Computed values

We ran rev-vdW-DF2 on Si-precovered Mo(110) (14.3 Si per nm²) with adsorbed MoCl (slab cell with a surface area of 1.12 nm²) (remark: the surface itself rearranges) and found that its shortest Mo-Si distance (adsorbate Mo, surface Si) is 2.46 Å, its shortest adsorbate-surface Mo-Mo bond length is 2.76 Å and its d_Mo–Cl of the adsorbed species is 2.34 Å. We ran r2SCAN meta-GGA on B bound to the Ti vacancy in titanium trialuminide (No. 139) (B next to 5 Al and 3 Ti, host Al displaced off the lattice sites, including the vacancy's formation, B taken from B2H6 with release of H2, removed Ti referred to the pure element) (remark: not checked against measurements; a site further from the vacancy may bind it more) and found that its heat of solution without zero-point correction is 3.70 eV and its zero-point-corrected energy of solution ΔE_sol is 3.32 eV. When gaseous InFCl2 is calculated with HSE06-D3(BJ)//r2SCAN+rVV10 (remark: only r2SCAN+rVV10 has a lab check's verdict), the ΔE_dim per dimer, negative when the dimer is bound is -1.95 eV. When O on N's site in a stack of monoclinic ZrO2(010) between TiN(001) electrodes with 5.5 more O per nm² (at a depth of 4.3 Å into the electrode from interface 1, bonded to 6 Ti, 9.2×10¹³ cm⁻²) is calculated with r2SCAN meta-GGA (remark: one site in one model), the shortest bond distance from the O atom, to a neighboring Ti is 2.16 Å and the net atomic charge of O from Bader analysis is -1.46 e. We ran r2SCAN-D4/SMD//B3LYP-D4 on the aqueous cleavage of the Si-N bond of Si(NH2)3-NHSi(CH3)3 (a cluster model of SiCN) by water (3 further explicit waters, in pure water, associative path) (remark: this method missed its lab check) and found that its Gibbs free energy of the third intermediate (adduct) relative to the separated reactants at 25 °C is -3.4 kJ/mol, its ΔG_TS4 relative to the sum of the isolated reactants (Si-N scission, T = 25 °C) is 4.4 kJ/mol and its Gibbs free energy of the product complex relative to the separated reactants at 25 °C is -54.2 kJ/mol. When the Au_Zn defect in zincite (zinc monoxide) (charge 0, spin 1/2, about Cs symmetry, nucleus: O with 4 Zn at 1.98 to 2.00 Å, 3.02 Å from the atom with the most spin) is calculated with r2SCAN on HSE06 geometries, the nuclear quadrupole coupling constant of ¹⁷O is 0.80 MHz and the atomic spin population (Voronoi partitioning) is 0.038 electrons. We ran RPBE + a Boltzmann size-effect model on δ-Pd2Al3 (No. 164) (no grain boundaries, completely diffuse surface scattering, orientation average) (remark: not checked against measurements; its bulk resistivity comes from a calculation that missed its lab check) and found that its line resistivity at 295 K (5 nm CD, aspect ratio 1) is 37.0 uOhm cm, its line resistivity at 295 K (10 nm CD, aspect ratio 1) is 22.2 uOhm cm, its line resistivity at 295 K (20 nm CD, aspect ratio 1) is 14.7 uOhm cm and its line resistivity at 295 K (50 nm CD, aspect ratio 1) is 10.1 uOhm cm. When an In atom (bonded to 5 O; 3.95 Å from the defect) at an O vacancy holding two H (charge +2; as one H on metal and a hydroxyl; the missing O was bonded to 1 In, 1 Ga and 1 Zn; nearest metals In at 2.0 Å, Ga at 2.0 Å, Zn at 2.5 Å, Zn at 2.9 Å and Ga at 2.9 Å) in melt-quenched amorphous InGaZnO4 (quench rate 3 K/ps) is calculated with r2SCAN meta-GGA (remark: such values missed their lab check, which had only other elements; a learned potential made the glass), the ¹¹⁵In nuclear quadrupole coupling constant (C_Q) is -142 MHz and the EFG asymmetry parameter η is 0.60. When perovskite-phase SrTiO3 with Na occupying 1 of the Sr sites and F occupying 1 of the O sites in 4 formula units (stress-free monoclinic cell (Cm), most stable ordering examined, a ≤ b ≤ c in pseudocubic notation, constant-strain values for one domain at 0 K) is calculated with DFT (PBEsol) (remark: the same calculation in r2SCAN+rVV10 missed its lab check; a very soft mode makes the permittivity uncertain along one axis; functionals disagree over twofold along one direction; the cell is polar, so this may be a frozen ferroelectric's response; its symmetry isn't settled; omits the quantum motion that keeps real SrTiO3 non-polar), the average static dielectric constant is 194, the static κ along the a axis is 106, the static permittivity ε_b is 423 and the static permittivity ε_c is 53.3. We ran transition-state theory with Eckart tunneling on r2SCAN-D4//ωB97X-D3(BJ) on the gas-phase reaction HfI4 + cyclo[NHSiH2NHSiH2] → Hf(cyclo[NSiH2NHSiH2])I3 + HI (second reactant: a molecular model of a silazane ring of two Si; surface modeled: silicon nitride) (remark: not checked against measurements; a structure keeps a stray imaginary mode) and found that its log10 of the bimolecular rate constant in cm³/(molecule·s) at 100 °C (high-pressure limit) is -20.4, its log10 of the bimolecular rate constant in cm³/(molecule·s) at 200 °C (high-pressure limit) is -19.2, its log10 of the bimolecular rate constant in cm³/(molecule·s) at 300 °C (high-pressure limit) is -18.3 and its log10 of the bimolecular rate constant in cm³/(molecule·s) at 400 °C (high-pressure limit) is -17.8. We ran HSE06 hybrid DFT on the N_C–O_C complex in carbon (No. 227) (charge-state-specific ground-state geometry) and found that its lowest principal elastic dipole moment at charge -1 and E_F = E_v (positive sign: defect expands the lattice) is -8.2 eV, its intermediate principal value of the elastic dipole tensor (positive = expansive) for charge state -1, Fermi level at the VBM is 19.3 eV and its largest principal elastic dipole component, q = -1, Fermi level referenced to and set at the VBM (positive sign for lattice dilation) is 27.2 eV. We ran r2SCAN meta-GGA on the S_Si–F_i complex in elemental silicon-I (charge state +1) (remark: such values missed their lab check; one k-point can split like atoms by about 0.3 eV; the frozen core may make Si's shifts 10 to 20% too large) and found that its mean initial-state Si 2p binding energy shift of 2 atoms at 4.5 Å from the defect centre, relative to the pristine crystal is 0.24 eV and its Si 2p E_B(defective) − E_B(pristine) in the initial-state picture for an atom 4.6 Å from the defect centre is 0.24 eV. When a regular O atom near the interface of amorphous Al2O3 on ZnO(11-20) (0.8 Å into the amorphous Al2O3 from interface 2, total charge +1, reaction: O-H → H on another O, sought towards the channel's middle) is calculated with r2SCAN meta-GGA (remark: one path at one site in one model; the products have a lower arrangement; not checked against measurements), the reverse barrier is 1.00 eV and the reaction energy (negative = exothermic) is 0.12 eV. When a Hf atom (in C6H19HfInN3O2; bonded to O and 3 N) of the adsorbed product of the step In-O-H* + Hf(NMe2)4 → In-O-Hf(NMe2)3* + HNMe2 (earlier: InMe3 binds at O-H and loses Me as CH4, then H2O replaces the grafted group's Me with OH, releasing CH4 (twice)) on α-cristobalite SiO2(101) with 4.9 single silanols per nm² (coverage 0.61 per nm²) is calculated with HSE06 ΔSCF on r2SCAN+rVV10 geometries (remark: not checked against measurements; the product may have lower forms; less sure for a transition metal in a compound), the Hf 4f7/2 binding energy shift relative to Hf bonded to 4 N in gas-phase Hf(NMe2)4 is 1.27 eV. We ran rev-vdW-DF2 on a (331)-oriented cobalt disilicide surface (No. 225) (outer planes as cut: Si/Co/Si/Si at depths of 0.0/0.3/0.6/1.2 Å) (remark: not checked against measurements) and found that its workfunction is 5.1 eV. In the lab, CoSi2 (Fm-3m) shows a work function of 4.62 eV (polycrystal). We ran PBE0-D3(BJ) on the gas-phase reaction Sb(SMe)3 → Sb(SMe)2 + SMe (remark: not checked against measurements) and found that its BDE at 298 K is 236.3 kJ/mol and its ΔS(298 K, 1 bar) for the reaction is 162 J/(mol K). We ran r2SCAN+rVV10 on the reaction Si-O + HCl → Si-Cl + H-O of one molecule with one Si-O bond in amorphous organosilicate dielectric (SiCOH) averaging 0.67 methyl groups per silicon atom (simulated as Si27C18O45H54) (state: reactant complex, site: one bond picked for low E_TS, r = 1.65 Å, attacked Si coordination: 3 O + 1 C, leaving O coordination: 2 Si at 127° to the bond) (remark: the glass is a bond-switching model) and found that its distance of the departing oxygen atom from the attacked silicon atom is 1.67 Å, its d(Si–Cl) between the attacked atom and the Cl from the molecule is 3.58 Å, its distance of the transferred hydrogen atom from the molecule's chlorine atom is 1.31 Å and its d(O_leaving–H_transferred) is 1.75 Å. When one H2 molecule in hydrogen-free a-SiOC containing 9 at.% carbon (Si42C10O64 cell) (at the bottleneck of one simulation cell, within a ring of 6 Si, 1 C and 5 O, centered 1.72 Å from the nearest atom of the unperturbed glass, shortest contact H···O 2.18 Å) is calculated with r2SCAN+rVV10 (remark: the glass is a bond-switching model), the jump length across the barrier is 7.5 Å, the maximum host-atom displacement between the endpoints of the migration step is 0.0 Å, the migration energy E_m for that individual jump from its shallower side, computed with coarser settings is 1.12 eV and the diffusion barrier of that individual hop from its more stable site, with coarser settings is 1.13 eV. We ran DD-r2SCAN on the C_i defect in monoclinic hafnium(IV) oxide (No. 14) (charge-state-specific ground-state geometry) (remark: the supercell may bias an open shell's anisotropy; not checked against measurements) and found that its lowest principal elastic dipole moment at charge +1 and E_F = E_v (positive sign: defect expands the lattice) is 1.0 eV, its intermediate principal value of the elastic dipole tensor (positive = expansive) for charge state +1, Fermi level at the VBM is 6.0 eV and its largest principal elastic dipole component, q = +1, Fermi level referenced to and set at the VBM (positive sign for lattice dilation) is 11.2 eV. When V_O defect in the interface region of Si4O5N2 on Si(001) (distance to interface 2 = 3.4 Å, in a-Si4O5N2, Si coordination number 2) is calculated with HSE06 hybrid DFT (remark: one site in one model; this method missed its lab check), the U_eff = E(q+1) + E(q−1) − 2E(q) at q = +1 is -1.30 eV. We ran DFT (PBEsol) on BaSnO3 in its perovskite form ((001) epilayer with -2% biaxial strain, sp. gr. I4/mcm, pseudocubic a ≤ b) (remark: not checked against measurements) and found that its length of lattice vector a is 4.040 Å, its unit-cell edge length b is 4.040 Å, its unit-cell dimension c is 4.195 Å, its formula-unit volume is 68.46 Å³ and its avg. ∠M–X–M (X = anion linking MX₆ octahedra) is 171.4 deg. When the ligand redistribution Nb(CH3)3Cl2(g) + Si2H6(g) → NbH(CH3)2Cl2(g) + CH3SiH2SiH3(g) is calculated with transition-state theory with Eckart tunneling on ωB97M-V//ωB97X-D3(BJ) (remark: not checked against measurements), the log10 of the per-collision reaction probability at 100 °C in the high-pressure limit is -22.4, the log10 of the per-collision reaction probability at 200 °C in the high-pressure limit is -19.0, the log10 of the per-collision reaction probability at 300 °C in the high-pressure limit is -16.8 and the log10 of the per-collision reaction probability at 400 °C in the high-pressure limit is -15.2. We ran RPBE//rev-vdW-DF2 on the fragmentation of adsorbed SiClOH into OH and SiCl adspecies on Si-terminated t-WSi2(112) and found that its reaction barrier measured from the adsorbed reactant is 0.44 eV. We ran scalar-relativistic MP2 on a neutral B atom interacting with a neutral Pt atom in vacuum (lowest-energy electronic solution found, head-on encounter, energy as E_CM) (remark: not checked against measurements; lacks spin-orbit coupling, which matters here) and found that its minimum approach distance at an energy of 1 eV is 1.305 Å, its minimum approach distance at an energy of 3 eV is 1.268 Å, its minimum approach distance at an energy of 10 eV is 1.175 Å, its minimum approach distance at an energy of 30 eV is 1.029 Å and its minimum approach distance at an energy of 100 eV is 0.826 Å. We ran ωB97M-V//ωB97X-D3(BJ) on the gas-phase silylation reaction Ta(CH3)3Cl2 + SiH4 → Ta(SiH3)(CH3)2Cl2 + CH4 (remark: not checked against measurements) and found that its Δ_rH(298 K) is -2.7 kJ/mol, its ΔG_rxn (100 °C, 1 bar) is -6.3 kJ/mol, its ΔG_rxn (200 °C, 1 bar) is -7.3 kJ/mol, its ΔG_rxn (300 °C, 1 bar) is -8.3 kJ/mol and its ΔG_rxn (400 °C, 1 bar) is -9.3 kJ/mol. We ran transition-state theory with Eckart tunneling on ωB97M-V//ωB97X-D3(BJ) on the gas-phase silylation reaction Ni(CH2CHCH2)2 + SiH4 → Ni(CH2CHCH2)(SiH3) + CH3CHCH2 (remark: not checked against measurements) and found that its log10 of the per-collision reaction probability at 100 °C in the high-pressure limit is -12.6, its log10 of the per-collision reaction probability at 200 °C in the high-pressure limit is -10.7, its log10 of the per-collision reaction probability at 300 °C in the high-pressure limit is -9.4 and its log10 of the per-collision reaction probability at 400 °C in the high-pressure limit is -8.5. When H2 adsorbed on a full inhibitor layer of butanethiol (bound by BuSH → C4H9* + S* + ½ H2; 2.7 per nm²) on clean tungsten (110) surface (in-plane cell area 1.48 nm²) is calculated with RPBE//r2SCAN+rVV10 (remark: r2SCAN+rVV10 missed its lab check on layers' densities and losses), the energy change on adsorption of the intact molecule (negative if bound) is 0.04 eV. We ran r2SCAN with spin–orbit coupling + Boltzmann transport with a constant mean free path on Ir2Al9 (P21/c) (r2SCAN structure, axes a < b < c) (remark: the same calculation in r2SCAN missed its lab check; a component's sign depends on the scattering that is assumed) and found that its ordinary R_H at 295 K (low-field limit, directional average, negative if electron-like) is 2.12 ×10⁻¹⁰ m³/C. We ran r2SCAN meta-GGA on a (211)-oriented common salt surface (No. 225) (Na site 1.71 Å under the highest surface atom, optimized 1×1 slab, 16.0 Å thick, cut between layers with spacing d = 1.14 Å, Na + Cl termination at both top and bottom) and found that its outward displacement from the ideal bulk position is 0.19 Å, its lateral atomic relaxation from the bulk-truncated position is 0.24 Å, its Bader charge is 0.88 e and its closest Na-Cl contact is 2.648 Å. We ran PBE0-D3(BJ)//ωB97X-D3(BJ) on the Mo(NH2)3 + NH2 dissociation channel of the isolated Mo(NH2)4 molecule (remark: not checked against measurements) and found that its BDE(0 K) is 2.84 eV. We ran RPBE//rev-vdW-DF2 on the (210) surface of TiSi (Pnma) (outer planes as cut: Si2/Ti2/Ti2/Si2 at depths of 0.0/0.1/0.6/0.8 Å, axes: 6.5 × 3.6 × 5.0 Å) (remark: not checked against measurements) and found that its surface energy σ is 1.4 J/m². When the transition state in the aqueous cleavage of the Si-Si bond of SiH3-SiH3 (a cluster model of silicon) by HF with H3O⁺ (3 further explicit waters, etchant at 1 mol/L, its parts already together, direct path with no adduct; at this point: Si-F forms, Si-Si breaks and 3 H transfers) is calculated with B3LYP-D4/C-PCM, the Si–Si distance to the leaving group is 2.821 Å, the magnitude of the imaginary frequency ν‡ is 85 cm-1, the silicon–fluorine separation along the forming bond is 1.729 Å and the ∠(incoming group···central atom–leaving group) is 168 deg.